Computed values

ωB97M-V//ωB97X-D3(BJ) gives gaseous NbI5 (name: niobium pentaiodide) (remark: not checked against measurements) an adiabatic IE with rearrangement upon ionization of 8.16 eV.
r2SCAN-D4//ωB97X-D3(BJ) predicts that gaseous RuMeF2 (name: difluoro(methyl)ruthenium) (remark: not checked against measurements; a ground state's spin is unsure) has an IE_ad of 9.29 eV.
CCSD(T)//ωB97X-D3(BJ) predicts that gaseous SbCl2(OEt) (name: dichloro(ethoxo)antimony) (remark: not checked against measurements; the ion is at best metastable) has an IE_ad of 9.87 eV.
B2GP-PLYP-D3(BJ)//ωB97X-D3(BJ) predicts that gaseous Si(SiMe3)F2 (name: difluoro(trimethylsilyl)silicon) has an IE_ad of 6.71 eV.
ωB97M-V//ωB97X-D3(BJ) predicts that gaseous RhFCl (name: chlorofluororhodium) (remark: not checked against measurements; a ground state's spin is unsure) has an IE_ad of 10.59 eV.
CCSD(T)//ωB97X-D3(BJ) predicts that gaseous iPr (name: isopropyl radical) has an IE_ad of 7.41 eV.
CCSD(T)//ωB97X-D3(BJ) predicts that gaseous GeClI3 (name: chlorotriiodogermane) (remark: not checked against measurements) has an IE_ad of 9.35 eV and an adiabatic electron affinity (EA_a) of 2.48 eV.
r2SCAN-D4//ωB97X-D3(BJ) gives gaseous SiH3Br (name: bromosilane) an IE_ad of 10.47 eV.
PBE0-D3(BJ)//ωB97X-D3(BJ) gives gaseous ZrCl3 (name: zirconium trichloride) (remark: not checked against measurements) an IE_ad of 7.81 eV and a vertical electron affinity of 1.15 eV.
ωB97M-V//ωB97X-D3(BJ) predicts that gaseous c-C5F10 (name: decafluorocyclopentane) has an IE_ad of 11.72 eV and an adiabatic electron affinity (EA_a) of 0.71 eV.
r2SCAN-D4//ωB97X-D3(BJ) predicts that gaseous SiOBr (name: bromooxosilicon) has an IE_ad of 9.18 eV.
ωB97M-V//ωB97X-D3(BJ) gives gaseous ZrCl(OMe) (name: chloro(methoxo)zirconium) (remark: not checked against measurements; a ground state's spin is unsure) an IE_ad of 6.40 eV, a vertical electron affinity of 0.95 eV and an adiabatic electron affinity (EA_a) of 1.12 eV.
ωB97M-V//ωB97X-D3(BJ) gives gaseous YCl(OMe) (name: chloro(methoxo)yttrium) (remark: not checked against measurements) an IE_ad of 5.93 eV.
CCSD(T)//ωB97X-D3(BJ) predicts that gaseous CoH2Cl (name: chlorodihydridocobalt) (remark: not checked against measurements; a large triples correction; a ground state's spin is unsure; a species has a lower, rearranged form) has an adiabatic IE with rearrangement upon ionization of 7.25 eV and an adiabatic electron affinity (EA_a) of 3.05 eV.
ωB97M-V//ωB97X-D3(BJ) gives gaseous CCl3CH2 (remark: not checked against measurements) an adiabatic IE with rearrangement upon ionization of 7.54 eV.
ωB97M-V//ωB97X-D3(BJ) gives gaseous GeHCl (name: chlorogermylene) (remark: not checked against measurements) an IE_ad of 9.36 eV, a vertical electron affinity of 1.06 eV, an adiabatic electron affinity (EA_a) of 1.25 eV and a vertical electron detachment energy of the anion of 1.37 eV.
r2SCAN-D4//ωB97X-D3(BJ) gives gaseous CHF2CHF2 (name: 1,1,2,2-tetrafluoroethane) an IE_ad of 11.04 eV.
ωB97M-V//ωB97X-D3(BJ) gives gaseous GeMe2(dmae) (name: (2-dimethylaminoethoxo)dimethylgermanium) (remark: not checked against measurements) an IE_ad of 4.44 eV.
PBE0-D3(BJ)//ωB97X-D3(BJ) gives gaseous CH2I2 (name: diiodomethane) (remark: not checked against measurements) an adiabatic IE with rearrangement upon ionization of 8.95 eV, a vertical electron affinity of 0.28 eV and an adiabatic electron affinity (anion is a weakly bound complex of fragments) of 1.17 eV.
B2GP-PLYP-D3(BJ)//ωB97X-D3(BJ) gives gaseous BMe2(NHtBu) (name: (tert-butylamino)dimethylborane) (remark: not checked against measurements) an IE_ad of 8.58 eV.
CCSD(T)//ωB97X-D3(BJ) gives gaseous PH2(CF3) (name: (trifluoromethyl)phosphine) (remark: not checked against measurements) an IE_ad of 10.29 eV.
B2GP-PLYP-D3(BJ)//ωB97X-D3(BJ) gives gaseous AlCl2(NHMe) (name: dichloro(methylamido)aluminium) (remark: not checked against measurements) an IE_ad of 8.99 eV, an adiabatic electron affinity (EA_a) of 0.59 eV and a vertical electron detachment energy of the anion of 1.73 eV.
PBE0-D3(BJ)//ωB97X-D3(BJ) predicts that gaseous Al(OH)2 (name: dihydroxoaluminium) (remark: not checked against measurements; a structure keeps a stray imaginary mode) has an IE_ad of 7.39 eV.
ωB97M-V//ωB97X-D3(BJ) gives gaseous H3PO4 (name: phosphoric acid) (remark: not checked against measurements) an IE_ad of 10.46 eV.